Calculated properties

With PET-OMat-S (machine-learned potential), we obtain for a neutral Fe vacancy in FeNiB2 (space group I-4m2) (32-atom cell, from the pure elements) an E_f of 1.9 eV.